- K3ScCl6 (space group R-3), Ti substituting for Sc, 1 in 4: r2SCANh calculated gap between filled and empty levels 2.129 eV, net spin moment of the cell 1 μB, largest spin moment on one atom 0.884 μB
- tetragonal Cl4FK2V (space group P4/mmm, No. 123), Hf on the vanadium site, 1 of 4 replaced: r²SCAN density of states within about 0.4 eV of the Fermi level 0.244 states/eV per atom, spin polarisation near the Fermi level 100 %, net spin moment of the cell 7 μB, largest spin moment on one atom 1.893 μB
- monoclinic Nb7Ta2 (space group C2/m, No. 12), Hf on the Nb site (site 1 of 4), 1 of 28 replaced: SOGGA11 density of states within about 0.4 eV of the Fermi level 1.388 states/eV per atom
- monoclinic Mo4TaTi2W2 (space group C2/m, No. 12), (100) slab, 6.4 Å thick layer: DFT-LDA calculated band gap 0.00 eV
- Pb2SnS3 (space group Immm), (001) surface, 6.2 Å film: r²SCAN mean distance to the nearest neighbour 2.848 Å, distance between the film's outermost nuclei 4.022 Å, shortest distance between two atoms 2.793 Å
- orthorhombic Co6IrNi5 (space group Immm, No. 71), (001) slab, 5.2 Å thick layer: GGA-PBEsol density of states within about 0.2 eV of the Fermi level 1.723 states/eV per atom, spin polarisation near the Fermi level -61.36 %, largest spin moment on one atom 1.897 μB
- orthorhombic CdSe4TeZn4 (space group Imm2, No. 44), (010) slab, 6.2 Å thick layer: PET-MAD-S 1.6 (machine-learned potential) surface energy 0.43 J/m²
- orthorhombic Ag2SbSeTe2 (space group Cmc21, No. 36), (110) slab, 12.4 Å thick layer: DFT-LDA work function 5.26 eV
- orthorhombic GaVO4 (gallium orthovanadate) (space group Cmcm, No. 63), Ti on the vanadium site, 1 of 6 replaced: r2SCAN+D3(BJ)-ATM (remark: doubtful: it includes the strain energy of another functional's geometry) substitution energy 1.21 eV
- orthorhombic CoTeO3 (cobalt(II) tellurite) (space group Pnma, No. 62), (001) slab, 10.5 Å thick layer: CHGNet 0.3.0 (machine-learned potential) (remark: not the ground state) surface energy 0.29 J/m²
- hexagonal MoP4TaW2 (space group P-6m2, No. 187), (11-20) slab, 8.1 Å thick layer: HSE (remark: doubtful: it includes the strain energy of another functional's geometry) surface energy 2.76 J/m²
- monoclinic Mo2Si3Ta2W (space group C2/c, No. 15), Ti on the Ta site, 1 of 8 replaced: r²SCAN substitution energy -0.51 eV
- Mg2Ag3In (space group Cmmm), (010) surface, 20.8 Å film: DFT-LDA work function 4.30 eV
- UB2O6 (uranyl metaborate), Be on the B site in a sheet, 1 of 6 replaced: HSE calculated widest gap near the Fermi level 3.339 eV, net spin moment of the cell 1 μB, largest spin moment on one atom 0.432 μB
- Ti4AuAsN2 (space group P-6m2), (11-20) surface, 7.7 Å film: r²SCAN mean distance to the nearest neighbour 2.183 Å, distance between the film's outermost nuclei 6.967 Å, shortest distance between two atoms 1.939 Å
- Co3Si (space group I4/mcm): PBEsol+SOC density of states within about 0.2 eV of the Fermi level 1.334 states/eV per atom, largest spin moment on one atom 0.669 μB, largest orbital moment on one atom, in size 0.033 μB
- hexagonal PtRu5 (space group P-62m, No. 189), Cu on the Ru site (next to 3 Pt and 9 Ru), 1 of 30 replaced: r²SCAN substitution energy 0.93 eV
- trigonal GeHgTe (space group P3m1, No. 156): MS-PBEl density of states within about 0.4 eV of the Fermi level 0.262 states/eV per atom
- rhombohedral PSYZn (space group R-3m, No. 166): OFR2 (remark: doubtful) mean electron effective mass 0.19 electron masses
- rhombohedral Au2Co3Ta2 (space group R-3m, No. 166): EAM (force field) elastic constant C11 155.4 GPa, elastic constant C12 187.9 GPa, elastic constant C13 97.47 GPa, elastic constant C33 136.8 GPa, elastic constant C44 8.40 GPa
- monoclinic Au2CuTe4 (space group C2/m, No. 12): GGA-PBEsol lattice constant a 12.86 Å, lattice constant b 4.240 Å, lattice constant c 7.372 Å
- tetragonal La4O4Pb3Sn (space group I4mm, No. 107): GGA-PBEsol formation energy -2.19 eV per atom
- trigonal AgIn3La2 (space group P3m1, No. 156), (11-20) slab, 9.8 Å thick layer: HSE (remark: doubtful: it includes the strain energy of another functional's geometry) surface energy 1.03 J/m²
- CaYAgS3 (space group P21/m): DFT-LDA calculated band gap 0.93 eV